Computed values

crystal  functional  minimum Ru–Ru separation [angstrom]
the (32-53) twin boundary in hcp Ru  r2SCAN meta-GGA  2.42